Computed values

- extra Ag atom in OSG (SiCOH) in which one quarter of the bridges are CH₂, net charge +1, mean of the cells: RPA on r²SCAN's orbitals (remark: not checked against measurements; the glass is a bond-switching model; from 1 of 3 cells) ΔE_m relative to r2SCAN for migration 10 Å from the lowest site 0.03 eV